Simulation summary

We ran rev-vdW-DF2 on the reaction H2O* + F* → HF* + OH* on Rh(111) precovered with 11.9 F per nm² (1.01 nm² cell) (remark: the barrier may be too low, as DFT didn't follow the whole path) and found that its O-H bond length in the transition state (breaking bond) is 1.21 angstrom, its H–F distance in the transition state, forming bond is 1.14 angstrom, its absolute value of the transition-state imaginary frequency, frozen slab is 343 cm-1, its net Bader charge of the adsorbate at the transition state is -0.35 e and its ZPE correction to the forward barrier is -0.12 eV.